Computed values

We ran PET-OMat-S (machine-learned potential) on Mg2Sc2Ag3 (space group R-3m) and found that its E_f is -0.19 eV atom⁻¹.
When a (10-10)-cut slab of Pt2RuSc3 (t_film ≈ 12 Å, surface ∥ parent {211}_cubic) is calculated with r2SCAN, the work function is 3.54 eV.
We ran N12 on the (100) face of InNa4Br5 (space group I4/m, No. 87) (14.4 Å thick film) and found that its electron affinity χ is 1.76 eV.
When ZnAg2AsSe3S (space group P1, No. 1) is calculated with PET-MAD-S 1.6 (machine-learned potential), the atomic volume is 24.8 Å^3/atom.
When the (100) face of Nb2ZrHfSi2 (space group I4mm, No. 107) (3.8 Å thick film) is calculated with rev-vdW-DF2, the DOS near EF (about ±0.2 eV) is 1.361 states/eV per atom.
We ran HISS on Pb7SSe4Te2 (space group I4mm, No. 107) and found that its computed max. energy gap near EF is 0.883 eV and its computed energy of the lowest unoccupied state relative to the highest occupied state is 0.883 eV.
We ran r²SCAN+rVV10 on Pd5Ag2 (space group C2/c) and found that its DOS near EF (about ±0.4 eV) is 1.222 states/eV per atom.
When Ru substituting for Ti in TiS (space group P63/mmc) (1 in 18) is calculated with r2SCAN, the DOS near EF (about ±0.4 eV) is 0.665 states/eV per atom.